Ba2HgO2Br2 (space group C2/m), (010) surface, 8.5 Å film | HISS+SOC | calculated band gap: 4.94 eV
intermetallic HoAu2 (space group I4/mmm), (0 0 1) surface plane, 4.5 Å thin film | WC | total magnetic moment per atom: 1.17 μB/atom
TiSn4S5Se5, point defect P_S (site 1 of 5) in a sheet, 1 in every 10 substituted | HSE06 | calculated largest energy gap near the Fermi level: 0.618 eV | calculated electronic gap between occupied and empty levels: 0.000 eV
CsCo2P2 (cesium cobalt phosphide) (space group I4/mmm), (1 0 1) surface plane, 14.1 Å thin film | optPBE-vdW | calculated band gap: 0.00 eV
Pt3Cu (space group R-3m), (10-10) surface, 3.9 Å film | r2SCAN | density of electronic states g(E) within roughly 0.2 eV on either side of the Fermi level: 1.231 states/eV per atom
intermetallic Y3Au2Zn3, film, in (010) orientation,, around 10 Å in thickness, indices relative to the ordered structure's axes, outermost Y exchanged for Gd | PBEsol | density of electronic states g(E) within roughly 0.2 eV on either side of the Fermi level: 1.028 states/eV per atom | near-EF spin polarization: -10.05 % | largest local magnetic moment (spin contribution): 6.992 μ_B
Cs6AlSb3 (cesium aluminum antimonide) (space group P21/m), (0 1 0) surface plane, 6.4 Å thin film | PBEsol | VBM depth below vacuum: 1.81 eV
RbSbTe2 (space group R-3m), point defect Vac_Te (q = 0), 28-site supercell, all Δμ = 0 relative to the elemental phases | AM05 (remark: doubtful: it includes the strain energy of another functional's geometry) | E_f: 1.88 eV
ordered Hf0.5Zr0.5N (space group P-6m2), (11-20) surface plane, 4.7 Å thin film | r2SCAN | average distance from each atom to its closest neighbor: 2.105 Å | slab thickness between the outermost nuclei: 3.055 Å | shortest interatomic contact: 2.042 Å
ordered CoGa0.8Al0.2 (space group P4/mmm), (1 1 0) surface plane, 8.0 Å thin film | HSEsol | density of electronic states g(E) within roughly 0.2 eV on either side of the Fermi level: 0.385 states/eV per atom
ordered Sc0.5Al0.5N (space group P2/m), point defect Vac_N (q = 0) (site 2 of 4), 48-site supercell, all Δμ = 0 relative to the elemental phases | PBEsol | E_f: 3.75 eV
PtNi3 (space group I4/mmm), neutral Pt vacancy, 32-atom cell | PBEsol | density of electronic states g(E) within roughly 0.4 eV on either side of the Fermi level: 1.492 states/eV per atom | near-EF spin polarization: -54.79 % | cell spin magnetic moment: 19.06 μ_B | largest local magnetic moment (spin contribution): 0.767 μ_B